Calculated properties

When interstitial H in BaPtCl6 [C2/c] is calculated with DD-RSH-CAM, the (+/0) charge transition level above the VBM is 2.96 eV, the (+/0) charge transition level below the CBM is 1.67 eV, the (0/-) charge transition level above the VBM is 3.71 eV and the (0/-) charge transition level below the CBM is 0.92 eV.

We ran DFT (r2SCAN) on the (010) surface of Nb7B6C3 [Cmmm] (ending in NbC over NbC and Nb) and found that its vacuum work function is 3.14 eV.

When a Mg atom occupying a Ga lattice site (Mg(Ga)) in chalcopyrite In₀.₅Ga₀.₅As (in the growth that favours it most) is calculated with r2SCAN+rVV10 with HSE06 band edges, the formation energy with the Fermi level at midgap is 0.50 eV.

We ran DFT (r2SCAN) on the (10-10) surface of La6PtSn2 [P-62m] (ending in half a plane of La2Pt over La) and found that its surface energy per unit area is 0.86 J m⁻².

When the Y self-interstitial (Yᵢ) in Y₄N₂S₃ [Pnnm, #58] (in the growth that favours it most) is calculated with r2SCAN with HSE06 band edges (remark: further charges may be stable), the ΔEf(q = +3) with the Fermi energy at the VBM is -1.32 eV.

We ran r2SCAN+rVV10 with HSE06 band edges on a Sb atom occupying a Se lattice site (Sb(Se)) in Ba₂P₂Se₆ [P2₁/c, #14] (site 4e at 0.33 0.52 0.26, in the growth that favours it most) and found that its formation energy with the Fermi level at midgap is 1.56 eV.

We ran DFT (r2SCAN) on the (101) surface of GeS2 [I-42d] (ending in half a plane of S over S and Ge) and found that its surface energy per unit area is 0.56 J m⁻².

When the (0001) surface of 4H-BaRhO3 [P63/mmc] (ending in Rh over BaO3) is calculated with DFT (r2SCAN), the vacuum work function is 5.20 eV.

We ran hybrid DFT (HSE06) on the Te self-interstitial (Teᵢ) in ScSbTe₃ [Pnma, #62] (remark: further charges may be stable) and found that its (0/2-) charge transition level above the VBM is 0.90 eV and its (0/2-) charge transition level below the CBM is 0.25 eV.

We ran hybrid DFT (HSE06) on a Ba-on-Y antisite (Ba(Y)) in BaY₂O₄ [Pnma, #62] (site 4c at 0.07 0.25 0.39) (remark: further charges may be stable) and found that its luminescence band width at room temperature for capture of an electron by the defect with charge 0 is 0.57 eV.

We ran DFT (r2SCAN) on a (100)-oriented Ni₂VSn surface [C2/m, #12] (Ni-terminated, with Sn and Ni beneath) and found that its vacuum work function is 3.94 eV.

When interstitial H in MgGeP2 [I-42d] is calculated with r2SCAN with HSE06 band edges, the (+/-) charge transition level above the VBM is 1.49 eV and the (+/-) charge transition level below the CBM is 0.61 eV.